Computed values

[PET-MAD-S 1.6 (machine-learned potential)] Cd2Mg2S3Te in Pm: Hill-averaged shear modulus GH = 16.54 GPa, Hill-averaged Young's modulus = 44.84 GPa, maximum phonon frequency at Γ (simulation cell) = 363.2 cm^-1, polycrystalline Poisson's ratio ν (Hill average) = 0.356, polycrystalline P-wave velocity = 4.342 km/s, aggregate shear-wave velocity VS = 2.055 km/s
[PET-OMAD-S (machine-learned potential)] IrMoO5 in Amm2: Hill-averaged shear modulus GH = 81.40 GPa, Hill-averaged Young's modulus = 214.9 GPa, polycrystalline Poisson's ratio ν (Hill average) = 0.320, polycrystalline P-wave velocity = 6.750 km/s, aggregate shear-wave velocity VS = 3.472 km/s, ΘD (elastic) = 493.2 K